Calculated properties

We ran HSE06 on Mn₅AuS₈ in F-43m and found that its theoretical band gap in one spin channel is 1.65 eV.

We ran r2SCAN on SrIrGe2 in Cmcm and found that its width of the hyperbolic region is 0.00 eV and its mean imaginary part of the interband dielectric function from 800 to 2500 nm is 23.

We ran r2SCAN on RbMn5Se8 in C2/m and found that its orbital-resolved DOS at EF for Mn 3d (eV⁻¹ per Mn atom) is 0.32 and its orbital-resolved DOS at EF for Se 4p (eV⁻¹ per Se atom) is 0.56.

When the 99Ru Mössbauer spectrum of Y8RuCu2 in C2/m is calculated with r2SCAN, the isomer shift (IS) at the Ru site relative to Ru metal is 0.07 mm/s, the eQV_zz(Ru) is 0.38 mm/s, the electric field gradient Vzz at Ru is 4.96 ×10²¹ V/m² and the ruthenium electric field gradient (EFG) asymmetry parameter is 0.84.

We ran r2SCAN shifted to the HSE06 gap on Hg₂OsF₈ in P-1 and found that its theoretical absorption onset energy minus bandgap is 0.07 eV, its direct absorption edge (α = 10 μm⁻¹) is 1.61 eV, its direct absorption coefficient at 589 nm is 13 per μm and its ideal solar conversion efficiency of a 0.5 micron thick PV cell without phonon-assisted absorption is 30.1 %.

When LaBi₃Ni₄O₁₂ in P1 is calculated with r2SCAN+U, the shear modulus G is 64.3 GPa, the elastic modulus is 167 GPa, the Poisson's ratio σ is 0.30, the crystal density is 8.38 g cm⁻³, the bulk modulus −V(∂P/∂V) is 131 GPa and the universal anisotropic index is 0.39.

We ran r2SCAN on InAl₂N₃ in Cc and found that its shear modulus G is 101 GPa, its elastic modulus is 256 GPa, its Poisson's ratio σ is 0.27, its crystal density is 4.90 g cm⁻³, its bulk modulus −V(∂P/∂V) is 184 GPa and its universal anisotropic index is 1.2.

When Cs₃RbPu₂Br₉ in C2/m is calculated with r2SCAN+U, the net magnetic moment μ is 0.73 μB/atom.

We ran r2SCAN on Hf2CoRhAs2 in Pm and found that its number of electrons in occupied 5d states per Hf atom is 3.0, its Hf 5d-band center vs. VBM (occupied states) is -2.65 eV, its number of electrons in occupied 3d states per Co atom is 8.0, its Co 3d-band center vs. VBM (occupied states) is -1.59 eV, its number of electrons in occupied 4d states per Rh atom is 8.3 and its Rh 4d-band center vs. VBM (occupied states) is -3.03 eV.

We ran r2SCAN+rVV10 on C₁₈H₂₀N₂NiO₄ in P-1 and found that its number of electrons in occupied 2p states per N atom is 3.2, its N 2p-band center vs. VBM (occupied states) is -6.60 eV, its number of electrons in occupied 1s states per H atom is 0.6, its H 1s-band center vs. VBM (occupied states) is -6.10 eV, its number of electrons in occupied 3d states per Ni atom is 8.5 and its Ni 3d-band center vs. VBM (occupied states) is -1.56 eV.

When Cu₃Ni₃Se₈ in R-3m is calculated with r2SCAN, the volume per atom is 18.5 Å³/atom.

When CsTlI₄ in P2₁/c is calculated with r2SCAN+rVV10, the dNN(Tl–I) is 2.79 Å and the dNN(Cs–I) is 3.95 Å.